β-trisilicon tetranitride (space group P6$_{3}$/m, #176), gadolinium on the silicon site (Gd$_{Si}$)
functional: hybrid DFT (HSE06)
remark: this charge state isn't settled
nearest-neighbour Gd–N distance, charge state -3: 2.12 angstrom
displacement of Gd from the lattice site in charge state -3: 0.26 angstrom